Compound & Space group & Theory & Remark & Hole effective mass (harmonic mean over directions) [m_e] \\
\hline
orthorhombic Ge$_2$H$_6$O$_2$Se & Cmcm, no. 63 & HSE06+D3 & doubtful & 1.423 \\